First-principles data

Formula	Space group	Case	Functional	Remark	Result
tantalum arsenide (TaAs)	I4_1md	-	PBEsol + non-self-consistent spin-orbit coupling on rescaled r2SCAN geometries	not checked against measurements	area-normalised bulk conductance in the ballistic limit ([110] direction, 300 K) 0.0357 ×10¹⁵ S/m²
amorphous InGaZnO_x (In/Ga/Zn molar ratio 1/3/2)	-	In atom (neighbours O at 2.10, 2.13, 2.19, 2.27 and 2.45 Å; H at 1.99 Å; nearest metal Ga at 3.00 Å; 1.99 Å from the defect) at an O vacancy holding one H (charge 0; as H on metal; the missing O was bonded to 1 In and 2 Ga; nearest metals Ga at 1.6 Å, Ga at 1.9 Å, In at 2.5 Å, Zn at 3.3 Å and In at 3.5 Å)	DFT-r2SCAN	a learned potential made the glass; it may ionize in a larger cell; this form is never the stable one in HSE06	s-orbital spin population in the atom's PAW sphere 0.026 electrons; atomic p spin population (PAW sphere) 0.029 electrons; d-orbital spin population in the atom's PAW sphere 0.008 electrons
baddeleyite-type HfO2	-	Ba_Hf-H_i complex, charge -3, C1 symmetry, local vibrational mode: the 3rd highest of 3	DFT-r2SCAN	may depend on the cell's size and k-points	harmonic wavenumber 972 1/cm; harmonic vibrational frequency with ¹⁸O substituted for ¹⁶O at an O site 2.28 Å from the defect H atom 968 1/cm
PF3 on Ir(111) with 5.0 preadsorbed P atoms per nm²	-	1.61 nm² cell	rev-vdW-DF2	the surface itself rearranges; the layer rearranges into a higher form than its reference, and a lower one may exist	shortest adsorbate-to-substrate P–Ir bond distance 2.17 angstrom; longest fluorine-phosphorus bond length in the adsorbate 1.58 angstrom
dissociative attachment (e + CO → C⁻ + O, gas phase)	-	-	B2GP-PLYP-D3(BJ)//ωB97X-D3(BJ)	not checked against measurements	Eth (thermochemical, 0 K) 9.76 eV
amorphous In-Ga-O with In:Ga = 3:1	-	O atom (neighbours In at 2.07 Å (which has 6 O), In at 2.07 Å (5 O), In at 2.11 Å (6 O)), defect-free, quenched sample 4, 1 eV broadening, energy scale calibrated to ZnO's measured peak	r2SCAN with a full core hole	such values missed their lab check; a learned potential made the glass	leading-edge position of the O K-edge XAS at σ_abs = 0.25 Mb 531.57 eV; center of mass of the O K-edge XAS spectrum between 528 and 548 eV 538.26 eV; O K-edge XAS peak position (1st of 2 peaks) 533.6 eV; O K-edge absorption peak energy (2nd of 2 peaks) 538.5 eV
amorphous InGaZnO_x (In/Ga/Zn molar ratio 10/1/1)	-	In atom (bonded to 5 O; 3.70 Å from the defect) at interstitial H (charge -1; as a hydroxyl; nearest metals In at 2.4 Å, In at 2.5 Å, In at 2.6 Å, In at 2.9 Å and In at 3.1 Å)	DFT-r2SCAN	not checked against measurements; a learned potential made the glass; it may ionize in a larger cell; metals trap two of the electrons, and in HSE06 such forms are almost never as stable as charge +1; without the cell's charged background, about 0.2 eV higher per unit of positive charge; with the core hole its sign may differ	In 1s binding energy shift without final-state effects, relative to the In average in the defect-free film 0.11 eV; initial-state In 1s core-level binding energy shift relative to the same atom in the defect-free structure 0.02 eV
amorphous InGaZnO4 quenched at 3 K/ps	-	O atom (bonded to 3 In and 1 Zn at 1.99 to 2.21 Å), defect-free, quenched sample 2	DFT-r2SCAN	such values missed their lab check; a learned potential made the glass	NQCC C_Q for ¹⁷O -1.80 MHz; asymmetry parameter of the nuclear quadrupole interaction 0.89
SiH3SiH2SiH2 adsorbed on Si-terminated C54-TiSi2(111) precovered with 8.8 Si per nm²	-	1.36 nm² cell	RPBE//rev-vdW-DF2	the same calculation in rev-vdW-DF2 missed its lab check on clean surfaces	reaction energy of formation from gaseous SiH4 and gaseous H2 0.07 eV; adsorption energy penalty vs. the clean surface (positive = weaker binding) -0.35 eV
the gas-phase dissociative ionization e⁻ + ScH2 → ScH⁺ + H + 2 e⁻	-	-	CCSD(T)//ωB97X-D3(BJ)	not checked against measurements	Eth (thermochemical, 0 K) 9.14 eV
amorphous InGaZnO_x (In/Ga/Zn molar ratio 2/1/1)	-	Ga atom (bonded to 4 O; 3.65 Å from the defect) at an O vacancy (charge 0; the missing O was bonded to 1 In, 1 Ga and 2 Zn; nearest metals In at 1.5 Å, Ga at 1.8 Å, Zn at 1.8 Å, Zn at 2.8 Å and Ga at 3.7 Å)	DFT-r2SCAN	not checked against measurements; a learned potential made the glass; with the core hole its sign may differ	Ga 1s binding energy shift without final-state effects, relative to the Ga average in the defect-free film -0.29 eV; initial-state Ga 1s core-level binding energy shift relative to the same atom in the defect-free structure -0.06 eV
Ta(HN(CH3)2)(N(CH3)2)3N adsorbed on N-terminated ε-TaN(10-11)	-	-	rev-vdW-DF2	this method missed its lab check	formation energy ΔEf with respect to solid tantalum and gaseous CH4, NH3 and H2 1.83 eV
thermal ALD of Mo on Mo(110) from Mo((CH3)3CN)2Cl2, then CH3CH2I, then H2	-	doses: 10 Pa for 2 s then 100 Pa for 10 s then 100 Pa for 10 s, with 5 s purges	a mean-field microkinetic model on RPBE//rev-vdW-DF2 (worse than guessing on published processes)	this model missed its lab check; the model has no sink for the precursor's carbon, so any that stays limits growth; no growth of Mo, with solid C favoured; that may be false, as this functional puts deposition too far uphill	net Mo deposition per ALD cycle at 100 °C 0.00 atoms/nm²
a Si dangling bond (backed by three O) near the interface of SiO2 on Si(001) (model 4)	-	3.3 Å into the amorphous SiO2 from interface 1, total charge 0, reaction: Si• + H2 → Si-H + H	HISS	one path at one site in one model; the products have a lower arrangement; the same calculation in HSE06 missed its lab check	FS energy referenced to the separated reactants, neutral dangling bond and gas-phase H2 0.29 eV
gaseous Si(SiH3)Cl2	-	name: dichloro(silyl)silicon	binary-encounter-Bethe (BEB) theory on Hartree-Fock orbitals with an ωB97M-V threshold	not checked against measurements	⟨σ_ion v⟩ for Maxwellian electrons at kT_e = 2 eV 4.3e-16 m³/s; ⟨σ_ion v⟩ for Maxwellian electrons at kT_e = 3 eV 3.1e-15 m³/s; ⟨σ_ion v⟩ for Maxwellian electrons at kT_e = 5 eV 2e-14 m³/s; ⟨σ_ion v⟩ for Maxwellian electrons at kT_e = 10 eV 1e-13 m³/s
gaseous (cyclopentadienyl)tris(dimethylamido)zirconium (ZrCp(NMe2)3)	-	C atom (bonded to H, 2 C and Zr; one of 5 alike), isolated molecule	PBEsol ΔSCF on r2SCAN+rVV10 geometries	its lab check passed, but lacked some of these elements	vacuum-referenced C 1s core-level binding energy calibrated against one experimental peak 289.90 eV; carbon 1s core-electron binding energy shift (ΔCEBE) from C bonded to 4 H in gaseous CH4 -0.94 eV